1. KSbO2 [#15]: r²SCAN+rVV10 magnetic moment 0.00 μB per atom
2. copper metavanadate (CuV2O6) [#2]: r²SCAN+U bulk modulus 43 GPa
3. SnZnAg2TeS3 [#8]: HSE06 with spin-orbit coupling where it matters, averaged at 300 K, over all directions mean hole mass in HSE06 0.75 mₑ
4. Ca7Mg24AlO32 [Fmmm]: r²SCAN0 calculated band gap 0.00 eV
5. α-sodium monouranate: r2SCAN depth of the self-trapped hole's level 0.95 eV, hole self-trapping energy 0.34 eV
6. sodium thallium gadolinium chloride (Na2TlGdCl6) [#148], (10-11) slab: r2SCAN surface energy 0.14 J/m²
7. mercury zinc telluride (Hg2ZnTe3) [#9]: r²SCAN+rVV10 density 7.28 g/cm³, energy above competing phases 5 meV/atom, cohesive energy 2.06 eV/atom
8. lanthanum gold silicide (La3AuSi3) [#44]: r2SCAN formation energy -0.84 eV per atom
9. tantalum germanide (Ta2Ge) [#140], (111) slab: r2SCAN surface energy 2.15 J/m²
10. gallium tin oxide (GaSnO2) [#166]: r2SCAN (remark: with most of the surface rearranged) elongation of the equilibrium shape 1, flatness of the equilibrium shape 1.151, share of the equilibrium shape on its main form of face 65 %, mean surface energy of the equilibrium shape 0.45 J/m², formation energy of a 5 nm particle -1.472 eV per atom, sphericity of the equilibrium shape 0.88
11. Zr8Cr8ZnAg7S32 [#42]: r2SCAN volume 20.4 Å³ per atom
12. CdI2-type hafnium disulphide: the study of doping limits (r²SCAN+rVV10, against HSE06's band edges) n-type doping limit below the conduction-band bottom -0.91 eV